Simulation summary

Within HSE06, H added to a regular Si-Si bond near the interface of SiO2 on Si-strained Si0.5Ge0.5(001) (1.6 Å into the Si0.5Ge0.5 from interface 1) (remark: one site in one model; its depth differs with its charge; not checked against measurements) is found to have a binding energy (positive if bound) relative to interstitial H 8.4 Å into the Si0.5Ge0.5 (Fermi level at mid-gap of Si0.5Ge0.5) of 0.17 eV and a binding energy (positive if bound) relative to interstitial H 8.4 Å into the Si0.5Ge0.5 (Fermi level at the CBM of Si0.5Ge0.5) of 0.17 eV.